{"formula": "BaIO₆RbZn", "sg": "F4̄3m", "xc": "DD-r2SCANH with spin-orbit coupling", "Eg^dir − Eg (DD-r2SCANH) [eV]": 0.00}
{"formula": "BaCu2Te2", "sg": "Pnma", "xc": "DD-r2SCANH with spin-orbit coupling", "Eg^dir − Eg (DD-r2SCANH) [eV]": 0.00}
{"formula": "PbGaF7", "sg": "Imma", "xc": "DD-r2SCANH with spin-orbit coupling", "Eg^dir − Eg (DD-r2SCANH) [eV]": 0.14}
{"formula": "Cs2ThCl4F2", "sg": "C2/m", "xc": "DD-r2SCANH with spin-orbit coupling", "Eg^dir − Eg (DD-r2SCANH) [eV]": 0.05}
{"formula": "Al₂InNaSe₄", "sg": "I422", "xc": "DD-r2SCANH with spin-orbit coupling", "Eg^dir − Eg (DD-r2SCANH) [eV]": 0.00}
{"formula": "HfO₆Sn₂", "sg": "P4₂/mnm", "xc": "DD-r2SCANH with spin-orbit coupling", "Eg^dir − Eg (DD-r2SCANH) [eV]": 0.00}
{"formula": "Pb2CdS3", "sg": "P3m1", "xc": "DD-r2SCANH with spin-orbit coupling", "Eg^dir − Eg (DD-r2SCANH) [eV]": 0.16}
{"formula": "LiSbSe2", "sg": "Fd-3m", "xc": "DD-r2SCANH with spin-orbit coupling", "Eg^dir − Eg (DD-r2SCANH) [eV]": 0.18}
{"formula": "As₂Ba₂Sr", "sg": "P2₁/c", "xc": "DD-r2SCANH with spin-orbit coupling", "Eg^dir − Eg (DD-r2SCANH) [eV]": 0.00}
{"formula": "Ba₂Ge₃O₁₀Si", "sg": "P2₁", "xc": "DD-r2SCANH with spin-orbit coupling", "Eg^dir − Eg (DD-r2SCANH) [eV]": 0.00}
{"formula": "Al₂CaN₄Sr₂", "sg": "C2/c", "xc": "DD-r2SCANH with spin-orbit coupling", "Eg^dir − Eg (DD-r2SCANH) [eV]": 0.00}
{"formula": "As₂Ir₄Si₃Te₃", "sg": "P1̄", "xc": "DD-r2SCANH with spin-orbit coupling", "Eg^dir − Eg (DD-r2SCANH) [eV]": 0.00}
{"formula": "HfO₈Sn₃", "sg": "Cmmm", "xc": "DD-r2SCANH with spin-orbit coupling", "Eg^dir − Eg (DD-r2SCANH) [eV]": 0.00}
{"formula": "KZn2H5", "sg": "Pnma", "xc": "DD-r2SCANH with spin-orbit coupling", "Eg^dir − Eg (DD-r2SCANH) [eV]": 0.00}
{"formula": "KCuTe", "sg": "P63/mmc", "xc": "DD-r2SCANH with spin-orbit coupling", "Eg^dir − Eg (DD-r2SCANH) [eV]": 0.00}
{"formula": "InK₂NaSb₂", "sg": "Ibam", "xc": "DD-r2SCANH with spin-orbit coupling", "Eg^dir − Eg (DD-r2SCANH) [eV]": 0.03}